* Ni3Si (Pm-3m), Si on Ni's site paired with interstitial Ni, lowest such form found: PBEsol + dilute-defect thermodynamics with r²SCAN vibrations (remark: not checked against measurements; uses lower magnetic states in which it wasn't relaxed) log10 of the equilibrium defect site fraction (per lattice site) at 400 °C, on-stoichiometry -27.7, log10 of the equilibrium defect site fraction (per lattice site) at 400 °C, 0.2 at.% Ni excess -32.0, log10 of the equilibrium defect site fraction (per lattice site) at 400 °C, 0.2 at.% Si excess -23.4
* gas-phase reaction InH2Br → InH + HBr: transition-state theory on ωB97M-V//PBE0-D3(BJ) (remark: not checked against measurements) decadic logarithm of k∞ in s⁻¹ at a temperature of 200 °C -7.5, decadic logarithm of k∞ in s⁻¹ at a temperature of 300 °C -3.8, decadic logarithm of k∞ in s⁻¹ at a temperature of 400 °C -1.2